DFT results

Task: estimate the harmonic transition-state theory on r²SCAN+rVV10//rev-vdW-DF2 result for the reaction HI* → H* + I* on Ru(0001) precovered with 1.3 cod per nm² (1.59 nm² cell, cod: 1,5-cyclooctadiene) (remark: the same calculation in rev-vdW-DF2 missed its lab check on clean surfaces' barriers; any barrier to entering the layer is left out; the saddle is mainly another motion than the bond's breaking).
Answer: log10 of the probability of reaction per impinging gas molecule at 300 °C, provided the layer does not block it 0.0

Task: estimate the harmonic transition-state theory on optB88-vdW//rev-vdW-DF2 result for the surface reaction Si3H8* → SiH3SiHSiH3* + H* over CoSi(100) (Co/Si termination) at a Me-amd coverage of 3.2 per nm² (1.56 nm² cell, Me-amd: N,N'-dimethylacetamidinate) (remark: the same calculation in rev-vdW-DF2 missed its lab check on clean surfaces' barriers; the layer has a lower arrangement that the search missed; the barrier may be far too high, as the path may not begin at the reactant's lowest pose).
Answer: log10 of the probability of reaction per impinging gas molecule at 300 °C, provided the layer does not block it -13.6

Q: What does harmonic transition-state theory on r²SCAN+rVV10//rev-vdW-DF2 give for the surface reaction RhCl3(ads) → RhCl2(ads) + Cl(ads) on Al/Rh-terminated RhAl(110) with 15.8 Rh adatoms per nm² (simulation cell of 1.01 nm² in the surface plane) (remark: the same calculation in rev-vdW-DF2 missed its lab check on clean surfaces' barriers; the surface itself rearranges; may be too fast, as any rise to the separated fragments isn't counted)?
A: The common logarithm of the reaction probability per molecule striking the surface from the gas at 300 °C is 0.0.

Task: estimate the harmonic transition-state theory on rev-vdW-DF2 result for the reaction Rh(Me-amd)(CO)2* → Rh(CH3NC(CH3)NCH2)(CO)2* + H* on Rh(111) precovered with 10.2 H per nm² (1.57 nm² cell, Me-amd: N,N'-dimethylacetamidinate) (remark: this method missed its lab check on clean surfaces' barriers; may be too fast, as any rise to the separated fragments isn't counted).
Answer: log10 of the probability of reaction per impinging gas molecule at 300 °C, provided the layer does not block it 0.0

Q: What does harmonic transition-state theory on RPBE//rev-vdW-DF2 give for the reaction Ir(acac)(CO)2* → Ir(acac)(CO)* + CO* on Ir(211) precovered with 7.7 CO per nm² (1.82 nm² cell, acac: acetylacetonate) (remark: may be too fast, as any rise to the separated fragments isn't counted)?
A: The log10 of the probability of reaction per impinging gas molecule at 300 °C, provided the layer does not block it is -25.1.

Task: estimate the harmonic transition-state theory on RPBE//rev-vdW-DF2 result for the reaction Cu(hfac)2* → Cu(hfac)* + hfac* on Al-terminated θ-CuAl2(001) precovered with 21.9 Cu per nm² (1.83 nm² cell, hfac: hexafluoroacetylacetonate) (remark: the surface itself rearranges; counts from the reactant's rearranged layer; the layer is metastable; only an estimate, as no saddle converged; may be too fast, as any rise to the separated fragments isn't counted).
Answer: common logarithm of the reaction probability per molecule striking the surface from the gas at 300 °C -7.7

Task: estimate the harmonic transition-state theory on RPBE//rev-vdW-DF2 result for the reaction C2H2* → CHC* + H* on Ru/Si-terminated CsCl-type RuSi(110) precovered with 9.3 SiCl per nm² (0.97 nm² cell) (remark: the layer has a lower arrangement that the search missed; the surface itself rearranges; the layer rearranges into a lower form than its reference).
Answer: log10 of the probability of reaction per impinging gas molecule at 300 °C, provided the layer does not block it -18.1

Q: What does harmonic transition-state theory on RPBE//rev-vdW-DF2 give for Cl loss from SiHCl3* to give SiHCl2* and Cl* on the Si-terminated (112) facet of tetragonal-phase WSi2 already covered by 8.0 Cl adatoms per nm² (simulation cell of 1.24 nm² in the surface plane) (remark: the layer has a lower arrangement that the search missed; the surface itself rearranges; counts from the reactant's rearranged layer; the top may be too high, as its layer is in a higher form than the reactant's; may include a further rebuilding of the surface)?
A: The log10 of the probability of reaction per impinging gas molecule at 300 °C, provided the layer does not block it is -48.9.

Q: What does harmonic transition-state theory on optB88-vdW//rev-vdW-DF2 give for MoCl4(ads) → MoCl3(ads) + Cl(ads) on Mo3Si(110) (Si termination, H precoverage 14.8 nm⁻²) (simulation cell of 1.35 nm² in the surface plane) (remark: the same calculation in rev-vdW-DF2 missed its lab check on clean surfaces' barriers; the saddle has no imaginary mode on a rigid slab; the layer rearranges into a higher form than its reference, and a lower one may exist; may be too fast, as any rise to the separated fragments isn't counted)?
A: The log10 of the probability of reaction per impinging gas molecule at 300 °C, provided the layer does not block it is 0.0.

Q: What does harmonic transition-state theory on rev-vdW-DF2 give for the reaction Ni(dmap)2* → Ni(CH3N(CH3)CH2C(CH3)O)(dmap)* + H* on Ni/Si-terminated NiSi(111) precovered with 2.6 N(CH3)2 per nm² (1.54 nm² cell, dmap: 1-dimethylamino-2-propoxide) (remark: this method missed its lab check on clean surfaces' barriers; the layer rearranges into a higher form than its reference, and a lower one may exist; a lower path, on which other bonds change too, may exist; any barrier to entering the layer is left out; may be too fast, as any rise to the separated fragments isn't counted)?
A: The log10 of the probability of reaction per impinging gas molecule at 300 °C, provided the layer does not block it is -0.5.

Task: estimate the harmonic transition-state theory on RPBE//rev-vdW-DF2 result for HI* → H* + I* on (CH3)3CN-precovered Mo(110) (2.9 (CH3)3CN/nm²) (simulation cell of 1.75 nm² in the surface plane) (remark: any barrier to entering the layer is left out; the saddle is mainly another motion than the bond's breaking).
Answer: log10 of the probability of reaction per impinging gas molecule at 300 °C, provided the layer does not block it -7.2

Task: estimate the harmonic transition-state theory on optB88-vdW//rev-vdW-DF2 result for the reaction SiHCl3* → SiCl3* + H* on Si-terminated TaSi2(10-12) precovered with 7.9 CH3 per nm² (1.53 nm² cell) (remark: the same calculation in rev-vdW-DF2 missed its lab check on clean surfaces' barriers; the layer has a lower arrangement that the search missed; the surface itself rearranges; the barrier may be too low, as DFT didn't follow the whole path; may be too fast, as any rise to the separated fragments isn't counted).
Answer: log10 of the probability of reaction per impinging gas molecule at 300 °C, provided the layer does not block it -7.8

Q: What does harmonic transition-state theory on optB88-vdW//rev-vdW-DF2 give for Si3H8(ads) → SiH3SiH2(ads) + SiH3(ads) on Si-terminated TiSi2(111) (C54 phase) precovered with 10.3×10¹⁴ CH3 per cm² (simulation cell of 1.36 nm² in the surface plane) (remark: the same calculation in rev-vdW-DF2 missed its lab check on clean surfaces' barriers; the layer has a lower arrangement that the search missed; the surface itself rearranges; may include a further rebuilding of the surface; only an estimate, as no saddle converged)?
A: The log10 of the probability of reaction per impinging gas molecule at 300 °C, provided the layer does not block it is -24.0.

Q: What does harmonic transition-state theory on RPBE//rev-vdW-DF2 give for the reaction Ni(dmap)2* → Ni(dmap)* + dmap* on Al/Ni-terminated NiAl(110) precovered with 7.3 CH3 per nm² (1.64 nm² cell, dmap: 1-dimethylamino-2-propoxide) (remark: only an estimate, as no saddle converged; may be too fast, as any rise to the separated fragments isn't counted; DFT didn't follow the whole path)?
A: The log10 of the probability of reaction per impinging gas molecule at 300 °C, provided the layer does not block it is -35.1.

Q: What does harmonic transition-state theory on r²SCAN+rVV10//rev-vdW-DF2 give for the surface step Co(CO)4(ads) → Co(CO)3(ads) + CO(ads) on Al/Co-terminated CoAl(110) with a preadsorbed C2H5 coverage of 3.3 nm⁻² (simulation cell of 0.91 nm² in the surface plane) (remark: the same calculation in rev-vdW-DF2 missed its lab check on clean surfaces' barriers; the barrier may be too high, as the path starts above the reactants' lowest state; the slab's lower magnetic state isn't used; may be too fast, as any rise to the separated fragments isn't counted)?
A: The log10 of the probability of reaction per impinging gas molecule at 300 °C, provided the layer does not block it is 0.0.

Q: What does harmonic transition-state theory on rev-vdW-DF2 give for SiH3CH3* scission to SiH2CH3* + H* on Si-terminated PtSi (011) (axis convention b < a < c) precovered by 7.6 F nm⁻² (simulation cell of 1.58 nm² in the surface plane) (remark: this method missed its lab check on clean surfaces' barriers; the layer has a lower arrangement that the search missed; the saddle has no imaginary mode on a rigid slab; the surface itself rearranges; counts from the reactant's rearranged layer; the top may be too high, as its layer is in a higher form than the reactant's; may include a further rebuilding of the surface; any barrier to entering the layer is left out)?
A: The log10 of the probability of reaction per impinging gas molecule at 300 °C, provided the layer does not block it is -6.3.